First-principles data

Cs2KMoBr3F3 (Fmm2, #42)
functional: DFT-LDA
total magnetic moment per atom: 0.30 μB/atom

Fe2Ni3Au (P4/mmm, #123), at the lattice parameters of Fe2Ni3Cu
functional: MS-PBEl
total magnetic moment per atom: 1.21 μB/atom

EuOH (R-3m, #166), (0001) plane strained biaxially by -4.5%
functional: GGA-PBEsol
total magnetic moment per atom: 2.00 μB/atom

Fe6Co4MnNi (C2/m, #12)
functional: DFT-LDA
total magnetic moment per atom: 2.09 μB/atom

beta-titanium tribromide, pressure: 3 GPa
functional: r2SCAN+rVV10
remark: doubtful: the k-mesh, or the interpolation on it, may be too coarse
total magnetic moment per atom: 0.04 μB/atom

iron tetranitride (P-1, #2), (001) plane strained biaxially by -2%
functional: DFT-LDA
total magnetic moment per atom: 0.03 μB/atom

VRh (Pm-3m)
functional: BLYP
total magnetic moment per atom: 0.94 μB/atom

V3NbC2N2 (Pmm2, #25)
functional: LAK
total magnetic moment per atom: 0.15 μB/atom